Calculated properties

[HSE06 on r2SCAN geometries] a-InGaZnO4 model prepared by cooling at 270 K/ps, Ga atom (bonded to 4 O; 3.03 Å from the defect) at interstitial H (charge +1; as a hydroxyl; nearest metals Ga at 2.3 Å, In at 2.5 Å, Ga at 2.5 Å, Zn at 2.6 Å and Ga at 2.7 Å) (remark: such values missed their lab check; a learned potential made the glass): ⁷¹Ga quadrupole coupling C_Q (eQV_zz/h) = -26.2 MHz